First-principles data

Crystal, Symmetry, Method, Remark, Calculated VBM–CBM gap [eV]
B3Ga3N5Sb, P3m1, PBE+D3, -, 0.00
2H-Ge, -, r2SCAN, doubtful: so small a gap may close between the k-points, 0.10